Calculated properties

Al(NO3)3·6H2O (space group No. 15) / r2SCAN+rVV10 / average Bader volume per N atom: 5.9 Å3 / average Bader volume per H atom: 1.5 Å3 / average Bader volume per Al atom: 3.1 Å3 / average Bader volume per O atom: 15.7 Å3